Simulation summary

| formula | space group | method | 11 component of the elastic stiffness tensor in Voigt notation [GPa] | 12 component of the elastic stiffness tensor in Voigt notation [GPa] | 13 component of the elastic stiffness tensor in Voigt notation [GPa] | 33 component of the elastic stiffness tensor in Voigt notation [GPa] | 44 component of the elastic stiffness tensor in Voigt notation [GPa] | 66 component of the elastic stiffness tensor in Voigt notation [GPa] |
|---|---|---|---|---|---|---|---|---|
| FeIn$_{2}$O$_{4}$ | I4$_{1}$/amd | r2SCAN+U | 235 | 93.5 | 124 | 233 | 70.1 | 27.9 |